Computed values

| compound | space group | system | theory | remark | result |
|---|---|---|---|---|---|
| β-Si₃N₄(0001) surface with 6.0 NH₂ and 6.0 NH groups per nm² | - | N atom (in C4H15HfN4; bonded to 2 H and N; accepting an H bond from N) of the adsorbed product of the step N-Hf(NMe2)3* + N2H4 → N-Hf(NMe2)2(NHNH2)* + HNMe2 (earlier: Hf(NMe2)4 binds at N-H and loses NMe2 as HNMe2), surface coverage 0.67 nm⁻² | r²SCAN ΔSCF on r²SCAN+rVV10 geometries | not checked against measurements; the product may have lower forms | N 1s BE shift (reference: N attached to N and 2 H in N₂H₄ vapor) -2.18 eV; initial-state contribution to the N 1s core-level shift relative to N bonded to 2 H and N in gas-phase N₂H₄ -0.25 eV; core-hole screening contribution to the N 1s binding energy shift with respect to N bound to 2 H and another N in gaseous N₂H₄ -1.93 eV |
| clean α-Al₂O₃(0001) slab | - | N atom (bonded to 2 C and Hf) of intact adsorbed Hf(NEtMe)4, surface coverage 0.73 nm⁻² | r²SCAN ΔSCF on r²SCAN+rVV10 geometries | not checked against measurements | N 1s BE shift with respect to N attached to 2 C and one Hf in gas-phase tetrakis(ethylmethylamino)hafnium -0.19 eV; N 1s core-level shift in the initial-state approximation, referenced to N bonded to 2 C and one Hf in the free Hf(NEtMe)4 molecule 0.63 eV; final-state contribution to the N 1s core-level shift relative to N bonded to 2 C and Hf in gas-phase Hf(NEtMe)4 -0.82 eV |
| α-cristobalite SiO₂(101) surface with 4.9 single silanol groups per nm² | - | N atom (in C10H26HfN3; bonded to 2 C and Hf; one of 2 alike) of the adsorbed product of the step O-Hf(NEt2)3* → O-Hf(NHEt)(NEt2)2* + CH2=CH2 (earlier: Hf(NEt2)4 binds at O-H and loses NEt2 as HNEt2), surface coverage 0.61 nm⁻² | r²SCAN ΔSCF on r²SCAN+rVV10 geometries | not checked against measurements; the product may have lower forms | core-level N 1s binding-energy shift (relative to N bonded to 2 C and Hf in gaseous Hf(NEt2)4) 0.19 eV; initial-state part of the N 1s shift (relative to N bonded to 2 C and Hf in gaseous Hf(NEt2)4) 0.64 eV; final-state (screening) part of the N 1s shift (relative to N bonded to 2 C and Hf in gaseous Hf(NEt2)4) -0.45 eV |
| hydroxylated (1̄11) face of monoclinic-phase HfO₂ bearing 2.3 terminal and 2.3 bridging OH groups per square nanometer | - | N atom (bonded to 3 C, and to Hf of the surface) of intact adsorbed NMe3, surface coverage 0.76 nm⁻² | PBEsol ΔSCF on r²SCAN+rVV10 geometries | not checked against measurements | core-level N 1s binding-energy shift (relative to N bonded to 3 C in gaseous NMe3) 0.01 eV |
| silicon (100) surface (2×1) whose dimers each carry one hydrogen atom and one NH₂ group, with all the groups on the same side of the row | - | N atom (in C9H24HfN3; bonded to 2 C and Hf; one of 3 alike) of the adsorbed product of the step N-H* + Hf(NEtMe)4 → N-Hf(NEtMe)3* + HNEtMe, surface coverage 0.85 nm⁻² | PBEsol ΔSCF on r²SCAN+rVV10 geometries | not checked against measurements; the product may have lower forms | N 1s BE shift with respect to N attached to 2 C and one Hf in gas-phase tetrakis(ethylmethylamino)hafnium -1.33 eV |
| Ru(0001)-(2×2) with 0.25 ML of O in hcp sites | - | N atom (bonded to H and 2 C, and to Ru of the surface) of intact adsorbed HNMe2, surface coverage 0.99 nm⁻² | PBEsol ΔSCF on r²SCAN+rVV10 geometries | not checked against measurements | core-level N 1s binding-energy shift (relative to N bonded to H and 2 C in gaseous HNMe2, after adding the adsorbate-free surface's work function) 0.14 eV |
| bare CoSi2(111), ending in a Si-Co-Si trilayer | - | N atom (bonded to 3 Si of the surface) of adsorbed atomic N, coverage 0.91 per nm² | r²SCAN ΔSCF on r²SCAN+rVV10 geometries | not checked against measurements; a bond of the surface opens | XPS chemical shift of N 1s vs. N bonded to 3 H in NH₃(g) (adsorbate-free surface work function added) -3.71 eV; nitrogen 1s chemical shift (initial-state part, relative to nitrogen bonded to 3 H in NH₃ vapour, after adding the work function of the surface without adsorbates) 1.79 eV; screening contribution ΔE_scr to the N 1s XPS shift from N with 3 H nearest neighbours in NH₃ vapour, after adding the surface's pre-adsorption work function -5.50 eV |
| wurtzite AlN | P63mc | Zn on Al's site next to a vacancy of N, charge 0, atom: N with 3 Al at 1.85 to 1.86 Å and 1 Zn at 2.02 Å, 2.0 Å from the defect | PBEsol ΔSCF on r²SCAN geometries | such values missed their lab check | ΔE_B(N 1s) relative to the perfect crystal -0.47 eV |
| SiO2 on Si3N4 | - | N atom (bonded to 3 Si at 1.69 to 1.75 Å; 2.7 Å from the defect's centre; 6.5 Å into the amorphous Si3N4 from the interface) at an N vacancy (charge -2; spin moment 1 μB; 4.6 Å into the amorphous Si3N4 from the interface) in a stack | r²SCAN ΔSCF on HSE06 geometries | atoms' shifts narrowly missed their lab check; one small model of the interface; the mean of any spin-split line; atoms move off their sites | N 1s XPS peak shift toward higher binding energy from the average position inside the amorphous Si₃N₄ before the defect is introduced -1.95 eV |
| clean Ir(111) | - | N atom (bonded to 2 H and N, and to Ir of the surface; one of 2 alike) of intact adsorbed N2H4, surface coverage 0.98 nm⁻² | RPBE ΔSCF on r²SCAN+rVV10 geometries | not checked against measurements | N 1s core-level shift relative to N bonded to 2 H and one N in gas-phase N₂H₄ after adding the work function of the adsorbate-free surface 0.66 eV |
| wurtzite GaN | P63mc | P on N's site next to P on N's site, charge +2, atom: N with 4 Ga at 1.91 to 1.99 Å, 3.6 Å from the defect | HSE06 ΔSCF on r²SCAN geometries | such values missed their lab check | ΔE_B(N 1s) relative to the perfect crystal 0.85 eV |